Calculated properties

According to r2SCAN with HSE06's shift, amorphous germanium-antimony-selenium (5 at.% Ge, 48 at.% Sb and 47 at.% Se) (remark: a learned potential made the glass; this method failed a lab check: Tauc gap, between like materials) has a calculated Tauc band gap of 0.914 eV.
At the r2SCAN with HSE06's shift level, a-Zr-La-Ti-O (cation ratio Zr:La:Ti = 58:25:17) (remark: a learned potential made the glass) shows a calculated Tauc band gap of 4.63 eV and a real part of the refractive index at 633 nm of 2.161.